Calculated properties

DFT (LDA) gives P42/nmc-phase HfO2 whose cation sites are 6.25% Mg and whose O sites are 3.12% vacant, the vacancies compensating the dopant (ε_xx = ε_yy = -2% referred to the polar phase's (001) plane, this phase's own lowest-energy orientation, one SQS realization, Hf30Mg2O62) (remark: not checked against measurements; the tetragonal cell is distorted, and is tetragonal only on average) a mean optical permittivity of 5.04.
DFT-HSE06 predicts that Pca2₁ ZrO2 with Ga on 3.12% and V on 3.12% of the cation sites (fully relaxed, single Zr30GaVO64 SQS) (remark: not checked against measurements) has a mean optical permittivity of 4.71.
DFT-PBEsol gives Hf0.5Zr0.5O2 in the monoclinic P21/c phase, Y substituting on 6.25% of cation sites and H on 3.12% of anion sites (fully relaxed, single Hf15Zr15Y2O62H2 SQS) (remark: not checked against measurements) a mean optical permittivity of 5.08.
DFT (LDA) gives tetragonal P42/nmc Hf0.5Zr0.5O2 with Sr and W substituting 6.25% and 6.25% of the cations, respectively (fully relaxed, single Hf14Zr14Sr2W2O64 SQS) (remark: not checked against measurements; the tetragonal cell is distorted, and is tetragonal only on average) a mean optical permittivity of 5.40.
DFT-PBEsol predicts that monoclinic (P21/c) Hf0.5Zr0.5O2 with Tm on 6.25% of the cation sites and compensating vacancies on 1.56% of the O sites (stress-free, one quasi-random Hf15Zr15Tm2O63 cell) (remark: not checked against measurements) has a mean optical permittivity of 5.03.
DFT-r2SCAN predicts that the P21/c monoclinic phase of HfO2 with Y dopants on 12.5% of cation sites and Mo co-dopants on 6.25% (fully relaxed, single Hf26Y4Mo2O64 SQS) (remark: not checked against measurements) has a mean optical permittivity of 4.73.
DFT-HSE06 gives cation–anion co-doped tetragonal HfO2 (P42/nmc) with Gd on 12.5% of cation sites and F on 6.25% of anion sites (fully relaxed, single Hf28Gd4O60F4 SQS) (remark: not checked against measurements; the tetragonal cell is distorted, and is tetragonal only on average) a mean optical permittivity of 4.27.
DFT-PBEsol predicts that Pca2₁ Hf0.5Zr0.5O2 with 12.5% La on cation sites and 6.25% F on anion sites (fully relaxed, single Hf14Zr14La4O60F4 SQS) (remark: not checked against measurements) has a mean optical permittivity of 5.10.
DFT-r2SCAN gives Pca2₁ Hf0.5Zr0.5O2 with Ba on 6.25% and W on 6.25% of the cation sites (fully relaxed, single Hf14Zr14Ba2W2O64 SQS) (remark: not checked against measurements) a mean optical permittivity of 4.91.
DFT (LDA) gives Pca2₁ ZrO2 with Y on 6.25% and W on 3.12% of the cation sites (fully relaxed, single Zr29Y2WO64 SQS) (remark: not checked against measurements) a mean optical permittivity of 5.51.
DFT-r2SCAN gives polar orthorhombic (Pca21) Hf0.5Zr0.5O2 with Ga on 3.12% of the cation sites, Sc on 3.12% of the cation sites and compensating vacancies on 1.56% of the O sites (stress-free, one quasi-random Hf15Zr15GaScO63 cell) (remark: not checked against measurements) a mean optical permittivity of 4.82.
DFT-r2SCAN gives the P21/c monoclinic phase of ZrO2 with Ge dopants on 6.25% of cation sites and Ti co-dopants on 6.25% (fully relaxed, single Zr28Ge2Ti2O64 SQS) (remark: not checked against measurements) a mean optical permittivity of 4.91.
DFT-r2SCAN gives cation–anion co-doped tetragonal ZrO2 (P42/nmc) with Al on 3.12% of cation sites and H on 1.56% of anion sites (fully relaxed, single Zr31AlO63H SQS) (remark: not checked against measurements) a mean optical permittivity of 5.04.
DFT-r2SCAN gives cation–anion co-doped tetragonal ZrO2 (P42/nmc) with V on 6.25% of cation sites and N on 3.12% of anion sites (fully relaxed, single Zr30V2O62N2 SQS) (remark: not checked against measurements) a mean optical permittivity of 5.27.
DFT-r2SCAN gives polar orthorhombic (Pca21) ZrO2 with S on 1.56% of the anion sites (fully relaxed Zr32O63S supercell) (remark: not checked against measurements) a mean optical permittivity of 5.15.
DFT (LDA) predicts that polar orthorhombic (Pca21) ZrO2 with Sc on 12.5% of the cation sites and Mo on 6.25% of the cation sites (stress-free, one quasi-random Zr26Sc4Mo2O64 cell) (remark: not checked against measurements) has a mean optical permittivity of 5.73.